First-principles data

* a-InGaZnO (In:Ga:Zn = 1:2:1), Zn atom (bonded to 5 O; 3.98 Å from the defect) at interstitial H (charge -1; as H on metal; nearest metals Ga at 1.6 Å, Zn at 2.1 Å, In at 2.8 Å, Zn at 3.0 Å and Zn at 3.2 Å): r2SCAN meta-GGA (remark: not checked against measurements; a learned potential made the glass; usually not the lowest form at this charge; without the cell's charged background, about 0.2 eV higher per unit of positive charge; with the core hole its sign may differ) initial-state Zn 1s binding-energy shift (relative to its element's mean in the defect-free film) -0.11 eV, initial-state Zn 1s binding-energy shift (relative to the same atom without the defect) 0.01 eV
* the gas-phase silylation MoHCp(CO)3 + SiH4 → MoH(SiH3)(CO)3 + CpH: transition-state theory with Eckart tunneling on ωB97M-V//ωB97X-D3(BJ) (remark: not checked against measurements; a lower saddle may exist) log10 of the rate constant in cm³ molecule⁻¹ s⁻¹ (100 °C, high-pressure limit) -43.9, log10 of the rate constant in cm³ molecule⁻¹ s⁻¹ (200 °C, high-pressure limit) -37.3, log10 of the rate constant in cm³ molecule⁻¹ s⁻¹ (300 °C, high-pressure limit) -33.0, log10 of the rate constant in cm³ molecule⁻¹ s⁻¹ (400 °C, high-pressure limit) -30.0